DFT results

compound & system & method & minimum As–O_carboxyl bond distance [Å] & longest bond distance between As and a carboxyl O of the ligand [Å] & arsenic–hydroxide bond length [Å] \\
\hline
aqueous [As(C2O4)2(OH)2]⁻ & octahedral, singlet, ligand bound by 4 carboxyl O; ligand, in any protonation state: oxalate & B3LYP-D4/C-PCM with no outer waters & 1.889 & 1.927 & 1.773 \\